Computed values

yttrium scandium silicide Y<sub>2</sub>ScSi<sub>2</sub> [P4/mbm] / r²SCAN / absorption cross section per particle volume (C<sub>abs</sub>/V) for a small sphere immersed in water, 400 to 700 nm 15 μm²/μm³ / absorption cross section per particle volume (C<sub>abs</sub>/V) for a small sphere immersed in water, 700 to 1350 nm 5.1 μm²/μm³
YRh<sub>6</sub>Zn<sub>5</sub> intermetallic [Immm] / r²SCAN / absorption cross section per particle volume (C<sub>abs</sub>/V) for a small sphere immersed in water, 400 to 700 nm 18 μm²/μm³ / absorption cross section per particle volume (C<sub>abs</sub>/V) for a small sphere immersed in water, 700 to 1350 nm 6.8 μm²/μm³